DFT results

Q: What does GAM give for Au2LaLi2 in I4/mmm?
A: The density of electronic states g(E) within roughly 0.2 eV on either side of the Fermi level is 0.748 states/eV per atom.

Task: estimate the DFT-r2SCAN result for MgZnPt3Si in R3m (remark: doubtful).
Answer: density of electronic states g(E) within roughly 0.2 eV on either side of the Fermi level 0.174 states/eV per atom

Q: What does DFT-r2SCAN give for GeO6Sr2V in Fm-3m?
A: The density of electronic states g(E) within roughly 0.2 eV on either side of the Fermi level is 0.440 states/eV per atom, the spin polarization around the Fermi energy is 100 % and the maximum site-projected spin moment is 1.054 μ_B.

Task: estimate the DFT (LDA) result for Au3Ni5 in I-4m2.
Answer: density of electronic states g(E) within roughly 0.2 eV on either side of the Fermi level 1.582 states/eV per atom, spin polarization around the Fermi energy -67.65 % and maximum site-projected spin moment 0.469 μ_B

Q: What does DFT-PBEsol give for CoPtAl6 in P-6m2?
A: The density of electronic states g(E) within roughly 0.2 eV on either side of the Fermi level is 0.356 states/eV per atom.

Task: estimate the DFT (LDA) result for InSnTi4 in P-6m2.
Answer: density of electronic states g(E) within roughly 0.2 eV on either side of the Fermi level 1.028 states/eV per atom

Q: What does DFT-HSE06 give for CrIr6Ti in P4/mmm?
A: The density of electronic states g(E) within roughly 0.2 eV on either side of the Fermi level is 0.551 states/eV per atom, the spin polarization around the Fermi energy is 22.06 % and the maximum site-projected spin moment is 2.640 μ_B.

Task: estimate the AM05 result for Ga4Pd2Sc in R-3m (+2% [11-20] uniaxial strain).
Answer: density of electronic states g(E) within roughly 0.2 eV on either side of the Fermi level 0.345 states/eV per atom

Q: What does DFT-r2SCAN give for CoGeRhSc in F-43m (at 15 gigapascals)?
A: The density of electronic states g(E) within roughly 0.2 eV on either side of the Fermi level is 0.276 states/eV per atom, the mean magnitude of the group velocity on the Fermi surface is 5.234 10⁵ m/s, the spin polarization around the Fermi energy is 87.05 % and the maximum site-projected spin moment is 1.129 μ_B.

Task: estimate the mBEEF result for Li8Ga in I4/mmm (remark: doubtful).
Answer: density of electronic states g(E) within roughly 0.2 eV on either side of the Fermi level 0.350 states/eV per atom

Q: What does r2SCAN+SOC give for Cu4Mg3Sn in I4/mmm?
A: The density of electronic states g(E) within roughly 0.2 eV on either side of the Fermi level is 0.239 states/eV per atom.

Task: estimate the DFT-r2SCAN result for Ir4PdSc5 in P4/mmm.
Answer: density of electronic states g(E) within roughly 0.2 eV on either side of the Fermi level 0.290 states/eV per atom

Task: estimate the DFT-r2SCAN result for Ca3Cu2O5 in Immm (under biaxial strain of +0.5% in the (010) plane).
Answer: density of electronic states g(E) within roughly 0.2 eV on either side of the Fermi level 0.227 states/eV per atom, strain energy per atom 0.323 meV per atom and average in-plane normal stress (+ tensile, − compressive) 1.152 GPa

Q: What does DFT-r2SCAN give for HgMnSeTe in P3m1?
A: The density of electronic states g(E) within roughly 0.2 eV on either side of the Fermi level is 0.034 states/eV per atom, the spin polarization around the Fermi energy is 58.24 % and the maximum site-projected spin moment is 4.493 μ_B.

Q: What does LDA+U give for CoReO4 in Cmmm?
A: The density of electronic states g(E) within roughly 0.2 eV on either side of the Fermi level is 0.389 states/eV per atom.

Task: estimate the DFT-r2SCAN result for MoS3Sr in Pm-3m (at 3 gigapascals).
Answer: density of electronic states g(E) within roughly 0.2 eV on either side of the Fermi level 0.479 states/eV per atom